Sr2(CN2)F2 [P-3m1, #164] | r2SCAN+rVV10 | net magnetic moment: 0.0 μB per atom
Ce2BiTe [P4/mmm, #123] | r2SCAN+rVV10 | elongation of the equilibrium shape: 1.11 | flatness of the equilibrium shape: 1 | share of the equilibrium shape on its main form of face: 46 % | mean surface energy of the equilibrium shape: 0.841 J/m² | formation energy of a 5 nm particle: -1.201 eV per atom | sphericity of the equilibrium shape: 0.92
Lu2Cu2In [P4/mbm] | r2SCAN | formation energy: -0.4 eV per atom
Sr3Al2O6 [I4/mmm, #139], gap: HSE06, wavelength: 589, thickness: 500 | r2SCAN with independent particles and HSE06's gap, at long wavelengths | long-wave refractive index by independent particles: 1.80 | long-wave birefringence by independent particles: 0.024 [experimental value: Sr3Al2O6 (phase not stated): refractive index = 1.728 (at 589 nm)]
MgZnSe2 [I-42d, #122] | the study of doping limits (r2SCAN, against HSE06's band edges) | p-type doping limit above the valence-band top: -0.01 eV | n-type doping limit below the conduction-band bottom: -0.07 eV | higher doping limit: -0.01 eV
Ag8Cd15Al8RhO32 [I-4] | r2SCAN (remark: the magnetic order is undecided) | net magnetic moment: 0.0 μB per atom
ScV3O9 [P2_1/m, #11] | HSE06 | theoretical band gap: 4.2 eV
Bi8Te3 [R-3m, #166] | r2SCAN+rVV10 | density: 8.85 g/cm³ | energy above competing phases: 6 meV/atom | cohesive energy: 2.66 eV/atom | states at Fermi level: 0.06 per eV per atom
Zr3N2 [R-3m, #166], (01-15)-oriented surface | r2SCAN (remark: on (01−15), next to Zr) | energy of H2O's fragments side by side in r2SCAN: -2.42 eV
Ni3Si [Pm-3m, #221], (221)-oriented surface, treated as non-magnetic | r2SCAN | work function: 4.8 eV
Cu2HfSn [P63/mmc] | r2SCAN | bulk modulus: 133 GPa
AgGa5Se8 [Amm2] | the study of doping limits (r2SCAN+rVV10, against HSE06's band edges) | n-type doping limit below the conduction-band bottom: 0.35 eV | p-type doping limit above the valence-band top: 0.04 eV